Computed values

compound	space group	case	theory	remark	isotropic component of the ¹⁷⁷Hf hyperfine tensor [MHz]	axial part (A∥ − A_iso)/2 of the ¹⁷⁷Hf hyperfine tensor [MHz]
hafnium oxide	Pca2₁	lanthanum dopant on a hafnium site, charge +1, spin 1, about C1 symmetry, nucleus: Hf with 7 O at 2.02 to 2.30 Å, 5.13 Å from the atom with the most spin, mean of 2 alike	PBEsol on HSE06 geometries	a lower, rearranged state exists; the defect's images may have set the spin's place; the electron may be partly the host's own; the isotropic part lacks core polarization	-8.28	-0.41
hafnon (hafnium silicate)	-	pair made of a boron dopant on a silicon site and a nitrogen dopant on an oxygen site, charge +3, spin 1/2, about C1 symmetry, nucleus: Hf with 8 O at 2.00 to 2.43 Å, 3.32 Å from the atom with the most spin	r2SCAN on HSE06 geometries	the isotropic part lacks core polarization	21.3	2.78
ordered Hf₀.₅Zr₀.₅O₂	Pc	pair made of an aluminum dopant on a hafnium site and an interstitial hydrogen atom, polar orthorhombic phase, Hf and Zr in alternate (001) planes, charge +1, spin 1/2, about C1 symmetry, nucleus: Hf with 7 O at 2.08 to 2.22 Å, 2.13 Å from the atom with the most spin	DD-PBE0 on HSE06 geometries	a lower, rearranged state exists; the isotropic part lacks core polarization	-22.5	-0.71